First-principles data

When the (010) surface plane of ThTi2O6 [C2/m, #12] (slab thickness = 7.6 Å) is calculated with r²SCAN, the E_vac − E_VBM is 6.69 eV.
When a sheet of GeSSe [P3m1] (1 layer) is calculated with LDA (remark: doubtful), the E_vac − E_VBM is 6.25 eV.
When the (110) surface of 3C-SiC [F-43m] (15.4 Å film, hydrogen-capped) is calculated with r²SCAN, the E_vac − E_VBM is 5.24 eV.
We ran PBE+D3 on the (110) surface of K6Cl5Br [P2/m] (3.9 Å film) and found that its E_vac − E_VBM is 5.44 eV.
When a (11-20) film of CdSiAs2 (about 8 Å thick (on the ordered crystal's own axes)) is calculated with PBE+D3(BJ), the E_vac − E_VBM is 4.87 eV.
When the (10-10) surface plane of GeTe [P63/mmc, #194] (slab thickness = 7.4 Å) is calculated with PBE, the E_vac − E_VBM is 4.14 eV.
When the (110) surface of Sn2SiGe [Imm2] (8.3 Å film, hydrogen-capped) is calculated with WC, the E_vac − E_VBM is 4.79 eV.
We ran HSE06@PBE on the (110) surface of AlTaO4 [I41md] (9.2 Å film) and found that its E_vac − E_VBM is 9.19 eV.
We ran r²SCAN+D4 on a freestanding sheet of Sb2Se2Te [R-3m, #166] (1L) and found that its E_vac − E_VBM is 5.58 eV.
We ran PBE on the (101) surface plane of tetragonal Cu2HgI4 (slab thickness = 11.1 Å) and found that its E_vac − E_VBM is 5.28 eV.
When a sheet of MoW2S6 [Cm] (1 layer) is calculated with HSE06@PBE, the E_vac − E_VBM is 5.97 eV.
When the (010) surface plane of monoclinic Bi2O3 (slab thickness = 8.1 Å) is calculated with rSCAN, the E_vac − E_VBM is 5.32 eV.